Computed values

HSE06 predicts that Sr2Y2O5 (P4/mmm) (on the lattice of Sr2Sc2O5) has an onset of strong absorption (10 per μm) of 5.873 eV, a reflectance at 589 nm of 10.41 %, a refractive index at 589 nm of 1.953, an extinction coefficient at 589 nm of 0.000, a refractive index at 193 nm of 2.623 and an extinction coefficient at 193 nm of 0.526.
LAK predicts that SnHgSeTe (P63mc, #186) (under an applied pressure of 4.5 GPa) (remark: doubtful: so small a gap may close between the k-points) has an onset of strong absorption (10 per μm) of 1.556 eV, a reflectance at 589 nm of 39.63 %, a refractive index at 589 nm of 3.810, an extinction coefficient at 589 nm of 1.452, a refractive index at 193 nm of 1.632 and an extinction coefficient at 193 nm of 2.165.